Computed values

Compound & Space group & Case & Method & Remark & Result \\
\hline
the reaction Si(CH3)2(OC(CH3)(CHC(CH3)(O)))* → acac* + Si(CH3)2* on Co(0001) & - & acac: acetylacetonate & harmonic transition-state theory on r2SCAN+rVV10//rev-vdW-DF2 & the same calculation in rev-vdW-DF2 missed its lab check on barriers; its magnetic state may differ from rev-vdW-DF2's & 200 °C forward rate constant, log10(k/s⁻¹) 3.1; 300 °C forward rate constant, log10(k/s⁻¹) 5.0; 400 °C forward rate constant, log10(k/s⁻¹) 6.2; log10 of the reverse rate constant in s⁻¹ at 300 °C, per site at unit coverages 5.1 \\
r-TiO$_2$ (rutile phase) & - & (100) film clamped to the lattice of SnO2, space group Pnn2, the ideal rutile cell's axes, single domain at 0 K and fixed strain & GGA-PBEsol & the same calculation in r2SCAN+rVV10 missed its lab check; the cell is polar, so this may be a frozen ferroelectric's response; undoped rutile TiO2 comes out much too soft & secant permittivity along the film normal between ±1 MV/cm 44.1; induced polarization along the film normal at E = 1 MV/cm 3.82 μC cm⁻²; dielectric energy storage density under a field of 1 MV/cm perpendicular to the film 1.91 J/cm³ \\
gas-phase reaction AlH(N(CH3)2)2 → AlH(N(CH3)2) + N(CH3)2 & - & - & PBE0-D3(BJ) & not checked against measurements & enthalpy of reaction at 298 K 360.1 kJ/mol; Δ$_r$S(298 K, 1 bar) 189 J/(mol K) \\
monoclinic ZrO2 & P21/c & interstitial Cu, in the lowest form on its migration path & HSE & a rival form or path lies close; the supercell may bias an open shell's anisotropy; not checked against measurements & algebraically smallest eigenvalue of P$_{ij}$, the elastic dipole tensor, in the +2 charge state with E$_F$ at the valence-band edge (positive if the crystal expands) 1.8 eV; second-largest principal value of the elastic dipole tensor P$_{ij}$ at q = +2 with the Fermi level at the valence band edge (positive sign for expansion) 9.9 eV; P$_{max}$(q = +2, E$_F$ = E$_{VBM}$), largest eigenvalue of the elastic dipole tensor (positive = expansion) 14.3 eV \\